Computed values

At the r2SCAN+rVV10//rev-vdW-DF2 level, B–N bond cleavage in adsorbed BN, leaving B* and N*, on NiSi(111) with mixed Ni/Si termination (remark: the same calculation in rev-vdW-DF2 missed its lab check; the barrier may be far too high, as the path may not begin at the reactant's lowest pose) shows an activation barrier from the adsorbed reactant of 1.65 eV.
According to rev-vdW-DF2, the dissociation of SiN(C(CH3)(NCH3))(CH3)* into Me-amd* and Si* on the Cu(111) surface (Me-amd: N,N'-dimethylacetamidinate) (remark: this method missed its lab check) has an activation barrier from the adsorbed reactant of 0.60 eV.
At the r2SCAN+rVV10//rev-vdW-DF2 level, the reaction H2* → 2 H* on Ru(0001) precovered with 1.3 chd per nm² (1.59 nm² cell, chd: 1,3-cyclohexadiene) (remark: the same calculation in rev-vdW-DF2 missed its lab check on clean surfaces' barriers; the search may have missed a lower arrangement of the layer) shows an activation barrier from the adsorbed reactant of 0.18 eV, a reverse activation barrier from the separately adsorbed products of 0.93 eV and an energy of the transition state relative to the gas-phase reactant of -0.47 eV.
According to optB88-vdW//rev-vdW-DF2, the decomposition of surface-bound SiH(CH3)3 to surface-bound Si(CH3)3 and hydrogen adatom on Ir(111) (remark: the same calculation in rev-vdW-DF2 missed its lab check; the path may rise further; it probably has a faster way to split; only an estimate, as no saddle converged) has an activation barrier from the adsorbed reactant of 0.17 eV and an energy of the transition state relative to the gas-phase reactant of -0.37 eV.
At the r2SCAN+rVV10//rev-vdW-DF2 level, the surface reaction MoH(CO)3_ads → MoH(CO)2_ads + CO_ads over Mo(110) (remark: the same calculation in rev-vdW-DF2 missed its lab check) shows an activation barrier from the adsorbed reactant of 0.18 eV.
According to rev-vdW-DF2, the elementary step CH3CH(CH3)NC(CH3)N* + * → CH3CH(CH3)NCCH3* + N* on θ-CuAl2(001) with Al termination (remark: this method missed its lab check) has an activation barrier from the adsorbed reactant of 0.94 eV.
At the rev-vdW-DF2 level, the dissociation step *CH2NC → *CH2 + *CN on the (100) facet of CoSi terminated by both Co and Si (remark: this method missed its lab check) shows an activation barrier from the adsorbed reactant of 1.04 eV.
According to RPBE//rev-vdW-DF2, the decomposition of surface-bound CH2CHCHCH to surface-bound CH2CHCHC and hydrogen adatom on Rh(111) has an activation barrier from the adsorbed reactant of 0.43 eV.
At the RPBE//rev-vdW-DF2 level, the reaction Al(N(CH3)3)* → Al* + N(CH3)3* on Al/Ni-terminated NiAl(110) shows an activation barrier from the adsorbed reactant of 0.90 eV.
According to optB88-vdW//rev-vdW-DF2, the dissociation of adsorbed CH2OH into adsorbed HCHO and H on Mo/N-terminated β-Mo2N(001) (remark: the same calculation in rev-vdW-DF2 missed its lab check; the program warned about an electronic state) has an activation barrier from the adsorbed reactant of 0.66 eV.
At the r2SCAN+rVV10//rev-vdW-DF2 level, the reaction Rh(cyclo[CCHCHCHCH])* → Rh* + cyclo[CCHCHCHCH]* on Al/Rh-terminated RhAl(110) (remark: the same calculation in rev-vdW-DF2 missed its lab check; the saddle has no imaginary mode on a rigid slab) shows an activation barrier from the adsorbed reactant of 0.74 eV.
According to rev-vdW-DF2, the reaction AlH2(EtCp)* → AlH(EtCp)* + H* on Al-terminated RuAl(100) (remark: this method missed its lab check) has an activation barrier from the adsorbed reactant of 0.97 eV and an energy of the transition state relative to the gas-phase reactant of -1.66 eV.